First-principles data

Formula & Space group & Method & Remark & Energy of mixing from AuAsO4 and AuPO4 in the I-4 structure [meV/atom] \\
\hline
Au$_{2}$AsPO$_{8}$ & P-4, no. 81 & WC & doubtful: it includes the strain energy of another functional's geometry & 6.289 \\